At the r2SCAN+D3(BJ) level, C2H6Br2SSe (space group P21/c) shows a minimum distance from C to its nearest neighbors of 1.086 Å and a maximum first-shell bond length around carbon of 1.091 Å.
At the rVV10 level, C6H9N3S2 (space group P21) shows a minimum distance from C to its nearest neighbors of 1.084 Å and a maximum first-shell bond length around carbon of 1.694 Å.
According to HSE06+D3, C6H4BrNO (space group P21) has a minimum distance from C to its nearest neighbors of 1.080 Å and a maximum first-shell bond length around carbon of 1.418 Å.
According to r²SCAN, Y2WMoSi2C (space group Cm) has a minimum distance from C to its nearest neighbors of 1.996 Å and a maximum first-shell bond length around carbon of 2.014 Å.
At the r²SCAN level, monoclinic Ag2CO3 shows a minimum distance from C to its nearest neighbors of 1.288 Å and a maximum first-shell bond length around carbon of 1.302 Å.
According to HSE06+D3, C4H6O2 (space group P21/c) has a minimum distance from C to its nearest neighbors of 1.086 Å and a maximum first-shell bond length around carbon of 1.504 Å.
At the HSE06+D3 level, C7H8N4Te (space group P21) shows a minimum distance from C to its nearest neighbors of 1.080 Å and a maximum first-shell bond length around carbon of 1.417 Å.
At the r2SCAN+D3(BJ) level, C6N4 (space group P21/c) shows a minimum distance from C to its nearest neighbors of 1.158 Å and a maximum first-shell bond length around carbon of 1.417 Å.
According to HSE06+D3, CB4Cl6O (space group R3m) (remark: doubtful: two programs disagree under rVV10) has a minimum distance from C to its nearest neighbors of 1.132 Å and a maximum first-shell bond length around carbon of 1.132 Å.
At the r²SCAN level, HfZr5C6 (space group C2/m) shows a minimum distance from C to its nearest neighbors of 2.334 Å and a maximum first-shell bond length around carbon of 2.363 Å.
According to r²SCAN, Ge10SiC (space group Cm) has a minimum distance from C to its nearest neighbors of 2.060 Å and a maximum first-shell bond length around carbon of 2.222 Å.
At the GGA-PBEsol level, C6H11I3N2O (space group P21/c) shows a minimum distance from C to its nearest neighbors of 1.090 Å and a maximum first-shell bond length around carbon of 1.490 Å.
According to r²SCAN, ZrTi2VC4 (space group C2/m) has a minimum distance from C to its nearest neighbors of 2.119 Å and a maximum first-shell bond length around carbon of 2.267 Å.
At the r2SCAN+D3(BJ) level, C2H6N4Se2 (space group P21/c) shows a minimum distance from C to its nearest neighbors of 1.313 Å and a maximum first-shell bond length around carbon of 1.483 Å.
According to r2SCAN+D3(BJ), C2As2F12N2Te4 (space group P21/c) has a minimum distance from C to its nearest neighbors of 1.155 Å and a maximum first-shell bond length around carbon of 1.155 Å.
At the HSE06+D3 level, C7H4BrNO (space group P21) shows a minimum distance from C to its nearest neighbors of 1.079 Å and a maximum first-shell bond length around carbon of 1.431 Å.
At the r2SCAN+D3(BJ) level, C4HClN2S2 (space group P21/c) shows a minimum distance from C to its nearest neighbors of 1.083 Å and a maximum first-shell bond length around carbon of 1.448 Å.
At the HSE06+D3 level, C4H9PO4Se (space group Pc) shows a minimum distance from C to its nearest neighbors of 1.089 Å and a maximum first-shell bond length around carbon of 1.312 Å.
According to r²SCAN, Hf5TiC2N4 (space group C2/m) has a minimum distance from C to its nearest neighbors of 2.224 Å and a maximum first-shell bond length around carbon of 2.272 Å.